Q: What does r2SCAN give for the 36 In atoms in amorphous mixed oxide of indium, gallium and zinc in the atomic proportions 2:1:1 (defect-free, quenched sample 5) (remark: not checked against measurements; a learned potential made the glass)?
A: The standard deviation over atoms of the initial-state In 1s shift is 0.29 eV, the lowest initial-state In 1s binding-energy shift (relative to their mean) is -0.64 eV and the highest initial-state In 1s binding-energy shift (relative to their mean) is 0.73 eV.

Q: What does r2SCAN give for the 24 In atoms in InGaZnO4 in a low-density amorphous state at 5.24 g/cm³ (defect-free, quenched sample 6) (remark: not checked against measurements; a learned potential made the glass)?
A: The standard deviation over atoms of the initial-state In 1s shift is 0.27 eV, the lowest initial-state In 1s binding-energy shift (relative to their mean) is -0.58 eV and the highest initial-state In 1s binding-energy shift (relative to their mean) is 0.50 eV.